Computed values

When a neutral Li interstitial defect in Br1 Cl1 K2 (P4/mmm) (32-atom cell) is calculated with DFT (PBEsol), the maximum displacement of a host atom from its unrelaxed position is 0.437 Å. When the neutral Al self-interstitial in Al1 N1 (36-atom cell) is calculated with DFT (PBE), the maximum displacement of a host atom from its unrelaxed position is 0.883 Å. We ran DFT (PBEsol) on the neutral Sb self-interstitial in Ba1 O6 Sb2 (P3̄1m) (27-atom cell) and found that its maximum displacement of a host atom from its unrelaxed position is 0.929 Å. We ran DFT (PBEsol) on a neutral H interstitial defect in Te1 Zn1 (32-atom cell) and found that its maximum displacement of a host atom from its unrelaxed position is 1.076 Å. When the neutral Sn self-interstitial in Ge2 Si1 Sn1 (P4̄m2) (32-atom cell) is calculated with DFT-LDA, the maximum displacement of a host atom from its unrelaxed position is 1.692 Å. We ran DFT (PBEsol) on the neutral Ta self-interstitial in Pb1 S2 Ta1 (P6₃/mmc) (32-atom cell) and found that its maximum displacement of a host atom from its unrelaxed position is 0.955 Å. We ran DFT (PBEsol) on a neutral O interstitial defect in PbFCl-type CaFBr (24-atom cell) and found that its maximum displacement of a host atom from its unrelaxed position is 0.559 Å. We ran DFT (PBEsol) on the neutral Pt self-interstitial in Ni1 Pt1 Si2 (Pmc2₁) (32-atom cell) and found that its maximum displacement of a host atom from its unrelaxed position is 2.451 Å. When a neutral H interstitial defect in Se1 Zn1 (P6₄22) (24-atom cell) is calculated with DFT (PBE), the maximum displacement of a host atom from its unrelaxed position is 1.032 Å. We ran DFT (PBEsol) on the neutral Ga self-interstitial in Al4 Ga1 P5 (Imm2) (30-atom cell) and found that its maximum displacement of a host atom from its unrelaxed position is 0.221 Å. When a neutral H interstitial in Sn3SiO8 (Cmmm) (24-atom cell) is calculated with DFT (PBE), the maximum displacement of a host atom from its unrelaxed position is 0.305 Å. When the neutral C self-interstitial in C3 Hf1 Nb1 Ta1 (I4mm) (30-atom cell) is calculated with DFT (r2SCAN), the maximum displacement of a host atom from its unrelaxed position is 0.355 Å. When a neutral F vacancy in F6 Rb1 Sb1 (R3̄) (24-atom cell) is calculated with DFT (PBEsol) (remark: doubtful), the maximum displacement of a host atom from its unrelaxed position is 0.267 Å. We ran DFT (r2SCAN) on a neutral Li interstitial defect in perovskite KMgF₃ (40-atom cell) and found that its maximum displacement of a host atom from its unrelaxed position is 0.356 Å. We ran DFT (PBEsol) on a neutral Cu interstitial defect in Al3 As6 Ga2 In1 (Pm) (24-atom cell) and found that its maximum displacement of a host atom from its unrelaxed position is 0.184 Å. We ran DFT-LDA on a neutral H interstitial defect in Al3 O6 Y1 (R3) (40-atom cell) and found that its maximum displacement of a host atom from its unrelaxed position is 0.124 Å. We ran DFT (PBEsol) on a neutral O vacancy (site 1 of 2) in Au4 Ca1 O8 Sr1 (I4̄) (28-atom cell) and found that its maximum displacement of a host atom from its unrelaxed position is 0.329 Å. When a neutral Cu interstitial defect in Ge1 Si1 (P3m1) (32-atom cell) is calculated with DFT (PBE), the maximum displacement of a host atom from its unrelaxed position is 0.091 Å. When a neutral B interstitial in FeB-type HfSi (Pnma) (32-atom cell) is calculated with DFT (PBE), the maximum displacement of a host atom from its unrelaxed position is 0.283 Å. When a neutral Hg interstitial in Hg (P6/mmm) (27-atom cell) is calculated with DFT (PBE), the maximum displacement of a host atom from its unrelaxed position is 0.609 Å. We ran DFT (PBEsol) on a neutral Li interstitial defect in S2 Se1 Te3 Zn6 (P3m1) (36-atom cell) and found that its maximum displacement of a host atom from its unrelaxed position is 0.217 Å. When the neutral Li self-interstitial in wurtzite LiI (under -1.2% of biaxial strain in the (0001) plane, 36-atom cell) is calculated with DFT (PBE), the maximum displacement of a host atom from its unrelaxed position is 0.474 Å. When a neutral In vacancy (4-fold site) in C1 In2 S1 (R3m) (28-atom cell) is calculated with DFT (PBE), the maximum displacement of a host atom from its unrelaxed position is 0.387 Å. When a neutral Se interstitial in 2H-WSe2 (P63/mmc) (24-atom cell) is calculated with PBE+D3(BJ), the maximum displacement of a host atom from its unrelaxed position is 1.700 Å.